Simulation summary

Within DFT-LDA, a free-standing 2D crystal of chromium triiodide (P3_112) (1 layer) is found to have a net magnetization of 0.8 Bohr magnetons per atom.